Computed values

| Compound | Symmetry | System | Functional | γ<sub>surf</sub> [J/m^2] |
|---|---|---|---|---|
| Mg<sub>2</sub>HgCdS<sub>4</sub> | I-42m, #121 | (101) surface plane | r2SCAN | 0.66 |
| AgZnPO4 | P21/c | (021) surface | r2SCAN | 0.55 |